At the r²SCAN level, orthorhombic B3Mo3Ni (space group Cmcm) (remark: metallic, and in good metals electrons carry most of the heat) shows a carrier thermal conductivity at room temperature according to the Wiedemann–Franz law of 31 W/m-K, a K/G of 1.58, a P-wave velocity VP of 8.19 km s⁻¹, a speed of sound (transverse waves) of 4.80 km s⁻¹, a mean sound velocity vm of 5.32 km s⁻¹, a Debye temperature TD of 729 K and a minimum lattice contribution to the thermal conductivity of 2.1 W/m-K.

According to r²SCAN, monoclinic Ag2Al3Zn4 (space group C2/m) has an EFG Vzz (Ag) of 1.24 ×10²¹ V/m² and an electric field gradient asymmetry η at the silver nucleus of 0.10.

According to r²SCAN shifted to the HSE06 gap, orthorhombic ZnSeO4 (zinc selenate) (space group Pmn21) has an energy at which direct absorption first reaches 1 per micrometre of 5.07 eV, a calculated absorption onset energy minus bandgap of 0.54 eV, an energy at which direct absorption first reaches 10 per micrometre of 5.96 eV, a linear absorption coefficient (direct transitions, 589 nm) of 0.00 per μm and a maximum theoretical PV efficiency for a 0.5-micrometer-thick absorber (direct absorption only) of 0.0 %.

According to r²SCAN, tetragonal FrO4Tc (space group I41/amd) has a V/N of 22 Å³ per atom.

At the r²SCAN level, tetragonal TlPO3 (thallium metaphosphate) (space group P-421c) shows a n(Tl 6s) per atom summed over filled states of 1.9, a barycentre of the filled part of the Tl 6s band referenced to the valence band edge Ev of -2.49 eV, a n(Tl 6p) per atom summed over filled states of 0.5, a barycentre of the filled part of the Tl 6p band referenced to the valence band edge Ev of -3.54 eV, a n(P 3p) per atom summed over filled states of 1.2 and a barycentre of the filled part of the P 3p band referenced to the valence band edge Ev of -6.28 eV.

At the r²SCAN+rVV10 level, rock-salt YBi (space group Fm-3m) shows a bulk modulus B of 60 GPa.

According to r²SCAN+rVV10, monoclinic Cl4Cs2NaTl (space group P2/m) has a barycentre of the filled part of the Cl 3p band referenced to the valence band edge Ev of -1.64 eV.

At the r²SCAN level, CaLaGaO4 (space group Pnma) shows a mean Bader atomic volume of calcium of 11.9 Å³, a mean Bader atomic volume of lanthanum of 19.7 Å³, a mean Bader atomic volume of gallium of 9.4 Å³ and a mean Bader atomic volume of oxygen of 16.8 Å³.

At the r²SCAN level, tetragonal Cu3Pd2 (space group P4/mmm) shows a PDOS(EF) of palladium 4d orbitals per eV per atom of Pd of 0.23 and a PDOS(EF) of copper 3d orbitals per eV per atom of Cu of 0.14.

According to r²SCAN shifted to the HSE06 gap, tetragonal N5NdPr4 (space group I4) has a RI at 589 nm (polarization ⊥ c) of 2.84 and a refractive index for 589 nm light polarised parallel to the c-axis of 3.08.

At the r²SCAN level, cubic AgCuHfZn (space group F-43m) shows an interband contribution to ε2 at 0.5 eV of 15, an interband contribution to ε2 at 0.75 eV of 28, an interband contribution to ε2 at 1 eV of 32, an interband contribution to ε2 at 1.25 eV of 26, an interband contribution to ε2 at 1.5 eV of 22 and an interband contribution to ε2 at 2 eV of 11.

According to r²SCAN+rVV10, FeN2Se2 (space group C2/m) has a plasma energy of 1.86 eV, a Fermi velocity vF (rms) of 4.16 ×10⁵ m/s, a resistivity–mean free path product (ρλ) of 62.3 ×10⁻¹⁶ Ω m², a smallest principal plasma frequency of 0.03 eV, a maximum Drude plasma frequency of 2.52 eV and a best-axis ρλ of 34.9 ×10⁻¹⁶ Ω m².

At the r²SCAN level, tetragonal Er2Mg (space group I4/mmm) shows a ⟨q_Bader⟩(Er) of 0.34 e and a ⟨q_Bader⟩(Mg) of -0.54 e.

According to r²SCAN, CaFeRhP2 (space group I-4m2) (remark: metallic, and in good metals electrons carry most of the heat) has a K/G of 1.43, a P-wave velocity VP of 5.69 km s⁻¹, a speed of sound (transverse waves) of 3.42 km s⁻¹, a mean sound velocity vm of 3.78 km s⁻¹, a Debye temperature TD of 451 K and a minimum lattice contribution to the thermal conductivity of 1.1 W/m-K.

According to r²SCAN, hexagonal CrRh6W (space group P-6m2) has a shear modulus of 130 GPa, a modulus of elasticity in tension of 338 GPa, a Poisson ratio of 0.29, a D_calc of 12.8 g cm⁻³, a bulk modulus −V(∂P/∂V) of 272 GPa and a Ranganathan–Ostoja-Starzewski anisotropy index of 0.23.

According to r²SCAN, trigonal Pd2Pt3Zn4 (space group P-3m1) has an unscreened plasma energy of the conduction electrons of 5.50 eV, an unscreened plasma energy (minimum over polarisation directions) of 4.70 eV, a lowest plasmon energy of 18.85 eV, a localised surface plasmon Q factor (−ε1/ε2) for 633 nm light of 0.63, a total solar absorptance of an opaque surface of 33 % and a fraction of daylight transmitted by a 10-nm-thick film of 31 %.